Computed values

When tetragonal BaCu6P4 in I4/mmm, No. 139 is calculated with DFT (r2SCAN), the mean Bader basin volume (Ba) is 25.2 Å³, the mean Bader basin volume (Cu) is 12.3 Å³ and the mean Bader basin volume (P) is 19.7 Å³. When V3Pd12Al in P4/mmm is calculated with DFT (r2SCAN), the mean Bader basin volume (V) is 10.2 Å³, the mean Bader basin volume (Pd) is 16.3 Å³ and the mean Bader basin volume (Al) is 7.6 Å³. When CaLaAuSi3 in Fmmm is calculated with DFT (r2SCAN), the mean Bader basin volume (Ca) is 14.2 Å³, the mean Bader basin volume (La) is 22.5 Å³, the mean Bader basin volume (Au) is 29.5 Å³ and the mean Bader basin volume (Si) is 21.7 Å³. We ran DFT (r2SCAN) on tetragonal LaNaO8Tc2 in I-4, No. 82 and found that its mean Bader basin volume (Na) is 8.5 Å³, its mean Bader basin volume (La) is 17.8 Å³, its mean Bader basin volume (Tc) is 10.8 Å³ and its mean Bader basin volume (O) is 14.7 Å³.